Simulation summary

At the r²SCAN level, Ac₅Nb₂O₁₂ (C2/m) shows a conduction-band effective mass of 6.80 m0.

At the r²SCAN level, Na₅Ca₂Al(PO₄)₄ (Cc) shows a conduction-band effective mass of 0.52 m0.

According to r²SCAN+U+rVV10, RbIn₂TiI₆ (P1) has a conduction-band effective mass of 8.40 m0.

According to r²SCAN+rVV10, C₇H₆NNaO₃S₂ (P2₁2₁2₁) has a conduction-band effective mass of 6.60 m0.